Calculated properties

When intermetallic Ru$_{2}$TiAl (P4/mmm) is calculated with DFT-r2SCAN, the K$_{0}$ is 227 GPa.
When Nd2Pd2Pb (P4/mbm) is calculated with DFT-r2SCAN, the formation energy is -0.87 eV atom⁻¹.
When a (100)-oriented intermetallic CsAg surface (Fm$\bar{3}$m) is calculated with band alignment in G0W0 (on r²SCAN's bands), the G0W0 ionization potential is 4.45 eV and the G0W0 electron affinity of the most stable surface is 2.28 eV.
We ran DFT-HSE06 on Cu2BeSiTeSe3 (Pc) and found that its theoretical band gap E$_{g}$ is 2.36 eV.
When the sodium lutetium silver oxide NaLu$_{2}$AgO$_{4}$ (P$\bar{3}$m1) is calculated with DFT-HSE06, the theoretical band gap E$_{g}$ is 4.03 eV.
We ran r²SCAN+U on Ti7V8SiO28 (P1) and found that its theoretical band gap E$_{g}$ is 1.46 eV.
When a (001)-oriented CoSbSe surface (Pbca) (slab: large) is calculated with the study of adsorption in HSE06+D4 (starting from r²SCAN+rVV10's structures), the E$_{ads}$ of CO (HSE06+D4) is -1.79 eV.
When the (01-12) surface of HfTi4N5 (R-3m) is calculated with DFT-r2SCAN, the surface energy γ is 1.89 J/m².